| compound | space group | system | method | result | measured |
|---|---|---|---|---|---|
| La<sub>2</sub>S<sub>3</sub> | Pnma | - | r2SCAN | ρ 4.91 g/cc; E<sub>hull</sub> (compound itself excluded from the hull) -63 meV/atom; E<sub>coh</sub> per atom 5.86 eV/atom | density 4.93 g/cm³ (type A); La2S3 (phase not stated): cohesive energy 6.04 eV per atom (heats of formation) |
| Cr<sub>2</sub>Ta<sub>2</sub>C<sub>3</sub> | R-3m | spin-restricted | r2SCAN | ρ 11.11 g/cc; E<sub>coh</sub> per atom 6.82 eV/atom; total DOS at the Fermi energy 0.481 per eV per atom | - |